DFT results

compound  space group  theory  remark  energy relative to the composition-weighted average of Sc3Si5 and Sc3Sn5 in their P-62m forms [meV atom⁻¹]
hexagonal Sn4Sc3Si  P-6, hexagonal  DFT (PBEsol)  doubtful: the cell and its end members may not have kept one structure  26.79